Compound	System	Functional	Remark	Average polar displacement of Mg along a [Å]	Average polar displacement of Mg along b [Å]	Mean Mg polar displacement ⟨u$_c$⟩ [Å]	Ionic polarization calculated from formal charges [μC/cm²]
rock-salt MgO with 2 B for Mg and 2 N for O in 16 formula units	lowest arrangement found, stress-free, space group Cc, pseudocubic axes a ≤ b ≤ c	DFT-LDA	not checked against measurements; the rock-salt cell is probably only metastable; includes local shifts around the defects	0.060	0.000	0.066	37.2
MgO:Be (rock salt, 6 Be_Mg in 16 f.u.)	one quasi-random cell, stress-free, space group P1, pseudocubic axes a ≤ b ≤ c	GGA-PBEsol	not checked against measurements; the rock-salt cell is probably only metastable; the rock-salt cell is far from its ideal form; includes local shifts around the defects	0.003	0.055	0.072	18.8